formula	symmetry	system	functional	result
Hf6Mo2WPd3	Cmmm	-	LDA	density of states within about 0.4 eV of the Fermi level 0.697 states/eV per atom
Mn<sub>4</sub>Rh<sub>4</sub>BiSb<sub>3</sub>	P-43m, no. 215	-	r2SCAN+rVV10	density of states within about 0.4 eV of the Fermi level 0.595 states/eV per atom; spin polarisation near the Fermi level 3.28 %; largest spin moment on one atom 4.072 μB; energy of mixing from MnRhSb and MnRhBi in the F-43m structure 0.873 meV/atom
La<sub>6</sub>InAgZn<sub>4</sub>	I4/mmm, no. 139	+1.2% [001] uniaxial strain	r²SCAN	density of states within about 0.4 eV of the Fermi level 0.920 states/eV per atom; energy relative to the unstrained cell 0.438 meV/atom; uniaxial stress, positive in tension 0.401 GPa
hexagonal TiB<sub>2</sub>	-	-	optPBE-vdW	density of states within about 0.4 eV of the Fermi level 0.151 states/eV per atom; Drude plasma energy (mean over directions) 3.526 eV; Drude plasma energy (in the basal plane) 3.619 eV; resistivity times mean free path, ρλ (mean over directions) 23.46 10⁻¹⁶ Ω m²; resistivity times mean free path, ρλ (in the basal plane) 21.47 10⁻¹⁶ Ω m²; resistivity times mean free path, ρλ (along c) 28.79 10⁻¹⁶ Ω m²
TiVC<sub>2</sub>	P4/mmm, no. 123	-	LDA	density of states within about 0.4 eV of the Fermi level 0.401 states/eV per atom; energy of mixing from TiC and VC in the Fm-3m structure 11.34 meV/atom
Cr3WCu4Al4	I4mm	-	HSE06	density of states within about 0.4 eV of the Fermi level 0.262 states/eV per atom; energy of mixing from CrCuAl and WCuAl in the P4/nmm structure 9.244 meV/atom
TiCo<sub>2</sub>Al<sub>2</sub>	I4/mmm, no. 139	-	HSE06	density of states within about 0.4 eV of the Fermi level 0.425 states/eV per atom; spin polarisation near the Fermi level -4.17 %; largest spin moment on one atom 1.846 μB
Ba<sub>3</sub>W<sub>2</sub>N<sub>6</sub>	I4/mmm, no. 139	-	HSE06	density of states within about 0.4 eV of the Fermi level 0.080 states/eV per atom
Ti3WZn2	P4/mmm	-	r²SCAN	density of states within about 0.4 eV of the Fermi level 0.825 states/eV per atom
In<sub>7</sub>Sn<sub>2</sub>	P-31m, no. 162	-	HSE12s+SOC	density of states within about 0.4 eV of the Fermi level 0.414 states/eV per atom
Ge<sub>3</sub>Sb<sub>2</sub>Se<sub>2</sub>Te<sub>4</sub>	R3m, no. 160	-	LDA	density of states within about 0.4 eV of the Fermi level 0.262 states/eV per atom
Sc<sub>2</sub>Mg	Cmcm, no. 63	-	PBEsol	density of states within about 0.4 eV of the Fermi level 1.257 states/eV per atom